Simulation summary

r²SCAN run on tetragonal rubidium vanadium oxide (RbVO2) (I-42d, No. 122) finished: maximum local magnetic moment = 1.46 μ_B, magnetization = 0.35 T, ferromagnetic stabilization energy relative to the lowest competing magnetic order = 13 meV per magnetic atom
r²SCAN run on hexagonal gadolinium beryllium germanide (GdBeGe) (P-6m2, No. 187) finished: G = 80 GPa, modulus of elasticity in tension = 186 GPa
r²SCAN+rVV10 run on cubic platinum indium bromide (PtIn2Br6) (Fm-3m, No. 225) finished: formation energy = -0.57 eV/atom
r²SCAN+rVV10 run on tetragonal calcium yttrium fluoride (Ca2YF7) (I4/mmm, No. 139) finished: density = 4.18 g/cm³, decomposition energy ΔEd (compound minus competing phases) = 120 meV/atom, E_coh = 5.75 eV/atom